We ran r2SCAN+rVV10 on CdZnTeSe (Cc) and found that its mean phonon frequency ⟨ω⟩ for Cd atoms is 98 cm-1, its mean phonon frequency ⟨ω⟩ for Zn atoms is 140 cm-1, its mean phonon frequency ⟨ω⟩ for Te atoms is 114 cm-1 and its mean phonon frequency ⟨ω⟩ for Se atoms is 152 cm-1.

We ran r2SCAN meta-GGA on the Yb-Co-Ga compound YbCoGa5 (P4/mmm) and found that its mean phonon frequency ⟨ω⟩ for Yb atoms is 120 cm-1, its mean phonon frequency ⟨ω⟩ for Co atoms is 207 cm-1 and its mean phonon frequency ⟨ω⟩ for Ga atoms is 146 cm-1.

When Bi3Mn4O12(NO3) (P312) is calculated with r2SCAN+U+rVV10, the mean phonon frequency ⟨ω⟩ for Bi atoms is 106 cm-1, the mean phonon frequency ⟨ω⟩ for Mn atoms is 347 cm-1, the mean phonon frequency ⟨ω⟩ for N atoms is 920 cm-1 and the mean phonon frequency ⟨ω⟩ for O atoms is 453 cm-1.

When the Sc-Nb-Ir-Bi compound ScNbIr2Bi2 (Pmn21) is calculated with r2SCAN meta-GGA, the mean phonon frequency ⟨ω⟩ for Sc atoms is 216 cm-1, the mean phonon frequency ⟨ω⟩ for Nb atoms is 188 cm-1, the mean phonon frequency ⟨ω⟩ for Ir atoms is 126 cm-1 and the mean phonon frequency ⟨ω⟩ for Bi atoms is 116 cm-1.

When RbFe(SO4)2 (P-3) is calculated with r2SCAN+U, the mean phonon frequency ⟨ω⟩ for Rb atoms is 72 cm-1, the mean phonon frequency ⟨ω⟩ for Fe atoms is 243 cm-1, the mean phonon frequency ⟨ω⟩ for S atoms is 682 cm-1 and the mean phonon frequency ⟨ω⟩ for O atoms is 508 cm-1.

We ran r2SCAN meta-GGA on V5Se4 (C2/m) and found that its mean phonon frequency ⟨ω⟩ for V atoms is 212 cm-1 and its mean phonon frequency ⟨ω⟩ for Se atoms is 159 cm-1.

We ran r2SCAN meta-GGA on dravite (NaMg3Al6Si6O18(BO3)3(OH)4) and found that its mean phonon frequency ⟨ω⟩ for O atoms is 537 cm-1.

When the strontium calcium vanadium fluoride SrCaVF6 (P-31c) is calculated with r2SCAN+U, the mean phonon frequency ⟨ω⟩ for Sr atoms is 137 cm-1, the mean phonon frequency ⟨ω⟩ for Ca atoms is 239 cm-1, the mean phonon frequency ⟨ω⟩ for V atoms is 260 cm-1 and the mean phonon frequency ⟨ω⟩ for F atoms is 260 cm-1.

When barium manganese tantalate (P-3m1) is calculated with r2SCAN+U, the mean phonon frequency ⟨ω⟩ for Ba atoms is 104 cm-1, the mean phonon frequency ⟨ω⟩ for Mn atoms is 195 cm-1, the mean phonon frequency ⟨ω⟩ for Ta atoms is 181 cm-1 and the mean phonon frequency ⟨ω⟩ for O atoms is 391 cm-1.

When the manganese iridium sulfide MnIrS3 (R-3) is calculated with r2SCAN meta-GGA, the mean phonon frequency ⟨ω⟩ for Mn atoms is 168 cm-1, the mean phonon frequency ⟨ω⟩ for Ir atoms is 136 cm-1 and the mean phonon frequency ⟨ω⟩ for S atoms is 284 cm-1.

We ran r2SCAN meta-GGA on LaTiGe3 (P63/mmc) and found that its mean phonon frequency ⟨ω⟩ for La atoms is 106 cm-1, its mean phonon frequency ⟨ω⟩ for Ti atoms is 240 cm-1 and its mean phonon frequency ⟨ω⟩ for Ge atoms is 161 cm-1.

We ran r2SCAN meta-GGA on EuZnSbF (P4/nmm) and found that its mean vibrational frequency is 135 cm-1, its equivalent Debye temperature for the first phonon frequency moment is 259 K, its widest phononic band gap is 10 cm-1, its ZPE is 25.1 meV/atom and its gravimetric heat capacity at constant volume (298 K) is 0.267 J/g·K.

When Mg3Te2Se (Cc) is calculated with r2SCAN+rVV10, the mean phonon frequency ⟨ω⟩ for Mg atoms is 234 cm-1, the mean phonon frequency ⟨ω⟩ for Te atoms is 95 cm-1 and the mean phonon frequency ⟨ω⟩ for Se atoms is 131 cm-1.

We ran r2SCAN+rVV10 on Nd2TeS2 (P-3m1) and found that its mean phonon frequency ⟨ω⟩ for Nd atoms is 105 cm-1, its mean phonon frequency ⟨ω⟩ for Te atoms is 91 cm-1 and its mean phonon frequency ⟨ω⟩ for S atoms is 240 cm-1.

We ran r2SCAN meta-GGA on BaAg2SnS4 (I222) and found that its mean phonon frequency ⟨ω⟩ for Ag atoms is 73 cm-1, its mean phonon frequency ⟨ω⟩ for Ba atoms is 74 cm-1, its mean phonon frequency ⟨ω⟩ for Sn atoms is 146 cm-1 and its mean phonon frequency ⟨ω⟩ for S atoms is 222 cm-1.

We ran r2SCAN meta-GGA on the strontium lanthanum niobium nitride Sr2LaNbN4 (Pmn21) and found that its mean phonon frequency ⟨ω⟩ for Sr atoms is 143 cm-1, its mean phonon frequency ⟨ω⟩ for La atoms is 124 cm-1, its mean phonon frequency ⟨ω⟩ for Nb atoms is 256 cm-1 and its mean phonon frequency ⟨ω⟩ for N atoms is 434 cm-1.

When BaSbF7 (P-1) is calculated with r2SCAN meta-GGA, the mean phonon frequency ⟨ω⟩ for Ba atoms is 93 cm-1, the mean phonon frequency ⟨ω⟩ for Sb atoms is 246 cm-1 and the mean phonon frequency ⟨ω⟩ for F atoms is 305 cm-1.

We ran r2SCAN meta-GGA on the indium gallium oxide InGa3O6 (P-1) and found that its mean phonon frequency ⟨ω⟩ for In atoms is 180 cm-1, its mean phonon frequency ⟨ω⟩ for Ga atoms is 243 cm-1 and its mean phonon frequency ⟨ω⟩ for O atoms is 475 cm-1.

When Chinese purple (BaCuSi2O6) (I41/acd) is calculated with r2SCAN meta-GGA, the mean phonon frequency ⟨ω⟩ for Ba atoms is 89 cm-1, the mean phonon frequency ⟨ω⟩ for Cu atoms is 223 cm-1, the mean phonon frequency ⟨ω⟩ for Si atoms is 588 cm-1 and the mean phonon frequency ⟨ω⟩ for O atoms is 491 cm-1.

When the potassium manganese telluride K6MnTe4 (P63mc) is calculated with r2SCAN+rVV10, the mean phonon frequency ⟨ω⟩ for K atoms is 104 cm-1, the mean phonon frequency ⟨ω⟩ for Mn atoms is 149 cm-1 and the mean phonon frequency ⟨ω⟩ for Te atoms is 78 cm-1.

When Cu2CdGeTe3Se (Cm) is calculated with r2SCAN+rVV10, the mean phonon frequency ⟨ω⟩ for Cu atoms is 125 cm-1, the mean phonon frequency ⟨ω⟩ for Cd atoms is 95 cm-1, the mean phonon frequency ⟨ω⟩ for Ge atoms is 179 cm-1, the mean phonon frequency ⟨ω⟩ for Te atoms is 116 cm-1 and the mean phonon frequency ⟨ω⟩ for Se atoms is 152 cm-1.

We ran r2SCAN meta-GGA on cadmium pyrotantalate (Fd-3m) and found that its mean phonon frequency ⟨ω⟩ for Cd atoms is 98 cm-1, its mean phonon frequency ⟨ω⟩ for Ta atoms is 173 cm-1 and its mean phonon frequency ⟨ω⟩ for O atoms is 419 cm-1.

We ran r2SCAN+rVV10 on the palladium fluoride PdF5 (C2/c) and found that its mean vibrational frequency is 316 cm-1, its equivalent Debye temperature for the first phonon frequency moment is 607 K, its widest phononic band gap is 51 cm-1, its ZPE is 58.9 meV/atom and its gravimetric heat capacity at constant volume (298 K) is 0.593 J/g·K.

When KErW2O8 (C2/c) is calculated with r2SCAN meta-GGA, the mean phonon frequency ⟨ω⟩ for K atoms is 129 cm-1, the mean phonon frequency ⟨ω⟩ for Er atoms is 133 cm-1, the mean phonon frequency ⟨ω⟩ for W atoms is 204 cm-1 and the mean phonon frequency ⟨ω⟩ for O atoms is 469 cm-1.

When the manganese palladium phosphide Mn3Pd20P6 (Fm-3m) is calculated with r2SCAN meta-GGA, the mean phonon frequency ⟨ω⟩ for Mn atoms is 114 cm-1, the mean phonon frequency ⟨ω⟩ for Pd atoms is 128 cm-1 and the mean phonon frequency ⟨ω⟩ for P atoms is 306 cm-1.

When Ca2BeGe2O7 (P-421m) is calculated with r2SCAN meta-GGA, the mean phonon frequency ⟨ω⟩ for Ca atoms is 201 cm-1, the mean phonon frequency ⟨ω⟩ for Be atoms is 661 cm-1, the mean phonon frequency ⟨ω⟩ for Ge atoms is 301 cm-1 and the mean phonon frequency ⟨ω⟩ for O atoms is 466 cm-1.

When the bismuth tin telluride Bi2SnTe4 (R-3m) is calculated with r2SCAN+rVV10, the mean phonon frequency ⟨ω⟩ for Bi atoms is 67 cm-1, the mean phonon frequency ⟨ω⟩ for Sn atoms is 77 cm-1 and the mean phonon frequency ⟨ω⟩ for Te atoms is 90 cm-1.

When the cadmium tin fluoride CdSnF6 (R-3) is calculated with r2SCAN meta-GGA, the mean phonon frequency ⟨ω⟩ for Cd atoms is 133 cm-1, the mean phonon frequency ⟨ω⟩ for Sn atoms is 220 cm-1 and the mean phonon frequency ⟨ω⟩ for F atoms is 294 cm-1.

When Ba2SrCaSb2O (Immm) is calculated with r2SCAN+rVV10, the mean phonon frequency ⟨ω⟩ for Ba atoms is 80 cm-1, the mean phonon frequency ⟨ω⟩ for Sr atoms is 129 cm-1, the mean phonon frequency ⟨ω⟩ for Ca atoms is 165 cm-1, the mean phonon frequency ⟨ω⟩ for Sb atoms is 96 cm-1 and the mean phonon frequency ⟨ω⟩ for O atoms is 262 cm-1.

We ran r2SCAN meta-GGA on Ba7In(BO3)6 (R-3) and found that its mean vibrational frequency is 424 cm-1, its equivalent Debye temperature for the first phonon frequency moment is 813 K, its widest phononic band gap is 235 cm-1, its ZPE is 78.8 meV/atom and its gravimetric heat capacity at constant volume (298 K) is 0.398 J/g·K.

When the potassium cadmium arsenide K4CdAs2 (R-3m) is calculated with r2SCAN+rVV10, the mean phonon frequency ⟨ω⟩ for K atoms is 99 cm-1, the mean phonon frequency ⟨ω⟩ for Cd atoms is 97 cm-1 and the mean phonon frequency ⟨ω⟩ for As atoms is 115 cm-1.

When MgAs2Te4 (R-3m) is calculated with r2SCAN+rVV10, the mean phonon frequency ⟨ω⟩ for Mg atoms is 189 cm-1, the mean phonon frequency ⟨ω⟩ for As atoms is 112 cm-1 and the mean phonon frequency ⟨ω⟩ for Te atoms is 92 cm-1.